First-principles data

## PtPdGeSi (Pmn2$_1$, orthorhombic)
DFT (LDA) results
D(E) averaged from about 0.2 eV below to about 0.2 eV above E$_F$: 0.256 states/eV per atom